Within RPBE, C diffusion along the Σ11 (113)[1-10] symmetric tilt grain boundary in bcc Mo (remark: the same calculation in r2SCAN missed its lab check) is found to have an energy barrier for interstitial carbon migration parallel to [1-10] of 1.82 eV and an energy barrier for interstitial carbon migration parallel to [33-2] of 4.00 eV.

C solute diffusion along the fcc-Ir Σ7 (321)/[-111] symmetric tilt GB was studied in RPBE (remark: the same calculation in r2SCAN missed its lab check), where its energy barrier for interstitial carbon migration parallel to [-111] equals 0.65 eV and its energy barrier for interstitial carbon migration parallel to [1-45] equals 1.05 eV.